Calculated properties

Crystal	Space group	Theory	Remark	Result
ordered In0.2Al0.8N	No. 44	PET-OMAD-S (machine-learned potential)	-	bulk modulus B 180 GPa
Ta2NbC2	No. 166	MACE-MPA-0 (machine-learned potential)	-	ΔE_f -0.65 eV atom⁻¹
AlPTeSe3	No. 1	PBEsol	-	cell volume per atom 27.0 Å^3/atom
LaCuOTe	P4/nmm	r2SCAN+D3(BJ)-ATM	without LO-TO splitting	top zone-centre optical mode 413 cm⁻¹
InCuTi	No. 194	PBEsol	-	electronic DOS in a window of about ±0.2 eV centered on the Fermi energy 0.907 states/eV per atom; Hill-averaged shear modulus G_H 59.53 GPa; isotropic Young's modulus in the Voigt–Reuss–Hill (VRH) scheme 153.4 GPa; Hill-averaged Poisson ratio 0.289; isotropic aggregate V_P 5.085 km s⁻¹; S-wave velocity of the polycrystalline material 2.772 km s⁻¹
Sc3AsS2	No. 164	rev-vdW-DF2	-	ΔE_f -1.93 eV atom⁻¹
GeBiF5	C2/c	HSE06	-	computed band gap 4.17 eV
LiHf2N3	P-3m1	LDA	-	computed minimum vertical band gap 2.606 eV